orthorhombic TaWMo2P4 (Pmm2) (biaxial ε∥ = +0.8%, (001) plane) was studied in RPBE, where its volume equals 15.3 Å³/atom.
cubic TiPtSi (F-43m) was studied in PET-MAD-S 1.6+D3(BJ) (machine-learned potential), where its volume equals 16.6 Å³/atom.
orthorhombic GeSi2O6 (C222) was studied in PBEsol, where its volume equals 14.8 Å³/atom.
Within RPBE, Ge4S2SeTe (Cm) (+1.5% uniaxial strain along [001]) (remark: doubtful: it relaxed to a cell whose proportions differ from the given one's by over 8%) is found to have a volume of 25.7 Å³/atom.